DFT results

* BeB2S4 (P42/m): DFT-HSE06 calculated bandgap 3.73 eV
* Li4BaBi2 (R-3m, No. 166): HSEsol calculated smallest direct band-gap energy Eg,dir 1.23 eV, calculated E_gap with SO coupling 0.20 eV, volumetric mass density 5.48 g/cc, energy above the lowest-energy combination of other phases -9 meV atom⁻¹
* TiCrH4 (I4_1/amd, No. 141): DFT-r2SCAN formation energy per atom -0.27 eV atom⁻¹
* YRh2SnSi (P4/nmm, No. 129): DFT-r2SCAN volume per atom 18.3 Å³/atom
* Rb2NiPdF6 (P4/mmm, No. 123): r²SCAN linear response, mean field mean-field Néel temperature T_N from linear-response theory 856 K
* MgVO2(OH)2 (Cc): DFT-HSE06 calculated bandgap 2.55 eV
* Ba2HfTiO6 (Fm-3m, No. 225): DFT-r2SCAN volumetric mass density 7.29 g/cc, energy above the lowest-energy combination of other phases 5 meV atom⁻¹, cohesion energy 6.74 eV atom⁻¹
* caesium tetrachlorogallate (CsGaCl4) (I-4, No. 82): DD-r²SCANH with spin-orbit coupling offset of the lowest direct gap above the band gap computed with DD-r²SCANH 0.00 eV
* Pb2ThTe4 (I-42d, No. 122), spin polarization neglected: r²SCAN+rVV10 formation energy per atom -0.83 eV atom⁻¹
* Rb2MgF4 (Fd-3m, No. 227): DFT-r2SCAN volume per atom 19.4 Å³/atom
* GdTaIr2Sb2 (I-42d, No. 122): DFT-r2SCAN incompressibility 148 GPa
* WMoPt2 (P4/mmm): DFT-r2SCAN volume per atom 15.2 Å³/atom